{"formula": "magnesium manganese oxide MgMn4O8", "sg": "Pc", "xc": "r2SCAN+U", "elastic stiffness C44 [GPa]": 76.4, "elastic stiffness C55 [GPa]": 77.5, "elastic stiffness C66 [GPa]": 40.0, "elastic stiffness C15 [GPa]": -5.8, "elastic stiffness C25 [GPa]": -0.6, "elastic stiffness C35 [GPa]": -0.9}
{"formula": "Y6Pt2Te3S", "sg": "C2/m", "xc": "r2SCAN+rVV10", "elastic stiffness C44 [GPa]": 38.9, "elastic stiffness C55 [GPa]": 38.8, "elastic stiffness C66 [GPa]": 34.9, "elastic stiffness C15 [GPa]": -14.9, "elastic stiffness C25 [GPa]": 14.2, "elastic stiffness C35 [GPa]": -0.9}
{"formula": "lanthanum niobium oxide La3NbO7", "sg": "Cmcm", "xc": "r2SCAN", "elastic stiffness C11 [GPa]": 259, "elastic stiffness C12 [GPa]": 95.3, "elastic stiffness C13 [GPa]": 117, "elastic stiffness C22 [GPa]": 174, "elastic stiffness C23 [GPa]": 51.3, "elastic stiffness C33 [GPa]": 251}
{"formula": "Cr2MnTeO8", "sg": "Cmmm", "xc": "r2SCAN+U", "elastic stiffness C44 [GPa]": 114, "elastic stiffness C55 [GPa]": 164, "elastic stiffness C66 [GPa]": 44.7}
{"formula": "C16H6CoN10", "sg": "P21/c", "xc": "r2SCAN+rVV10", "elastic stiffness C11 [GPa]": 24.5, "elastic stiffness C12 [GPa]": 11.4, "elastic stiffness C13 [GPa]": 13.4, "elastic stiffness C22 [GPa]": 61.4, "elastic stiffness C23 [GPa]": 12.9, "elastic stiffness C33 [GPa]": 30.5}
{"formula": "AgAsSeS", "sg": "Pm", "xc": "r2SCAN", "elastic stiffness C46 [GPa]": 2.5}
{"formula": "palladium platinum boride PdPtB", "sg": "P2/m", "xc": "r2SCAN", "elastic stiffness C44 [GPa]": 49.1, "elastic stiffness C55 [GPa]": 111, "elastic stiffness C66 [GPa]": 51.2, "elastic stiffness C15 [GPa]": 27.4, "elastic stiffness C25 [GPa]": 15.2, "elastic stiffness C35 [GPa]": 25.5}
{"formula": "C3H14Cl5N", "sg": "Cc", "xc": "r2SCAN+rVV10", "elastic stiffness C46 [GPa]": 0.8}